First-principles data

| crystal | space group | method | calculated band gap Eg [eV] |
|---|---|---|---|
| CaGeF6 | Fm-3m | PBE0-1/3 | 10.58 |